Calculated properties

## monoclinic HfO2 (space group P21/c, No. 14), nitrogen substitutional on oxygen adjacent to a silicon substitutional on hafnium, O site (3 × Hf, 2.04–2.14 Å), q = +3
r2SCAN results
remark: such values missed their lab check
oxygen 1s initial-state core-level shift (CLS) in binding energy with respect to the pristine crystal, for the one atom with the lower value among 2 inequivalent types 3.4 Å from the center of the defect: 0.55 eV
initial-state O 1s core-level binding energy shift relative to the pristine crystal for an atom 3.4 Å from the defect center (higher value of 2 inequivalent site types at that distance): 0.69 eV
initial-state O 1s BE shift vs. pristine bulk (one atom, 3.5 Å from defect center): 1.04 eV
initial-state O 1s BE shift vs. pristine bulk (one atom, 4.1 Å from defect center): 0.58 eV
initial-state O 1s BE shift vs. pristine bulk (one atom, 5.4 Å from defect center): 0.86 eV

## α-quartz SiO2 (space group P3221, No. 154), platinum at an interstitial site, in the q = 0 charge state
r2SCAN results
remark: such values missed their lab check
initial-state O 1s BE shift vs. pristine bulk (one atom, 3.2 Å from defect center): 0.16 eV
initial-state O 1s BE shift vs. pristine bulk (one atom, 3.3 Å from defect center): -0.40 eV
oxygen 1s initial-state core-level shift (CLS) in binding energy with respect to the pristine crystal, for the one atom with the lower value among 2 inequivalent types 3.4 Å from the center of the defect: 0.04 eV
initial-state O 1s core-level binding energy shift relative to the pristine crystal for an atom 3.4 Å from the defect center (higher value of 2 inequivalent site types at that distance): 0.22 eV
initial-state O 1s BE shift vs. pristine bulk (one atom, 3.6 Å from defect center): -0.38 eV
initial-state O 1s BE shift vs. pristine bulk (one atom, 3.7 Å from defect center): 0.32 eV